Calculated properties

With vdW-DF2, we obtain for V2Ba4Se5S3 in P1 (remark: doubtful: it includes the strain energy of another functional's geometry) an energy of mixing from Ba2VS4 and Ba2VSe4 in the P21/m structure of -9.150 meV/atom.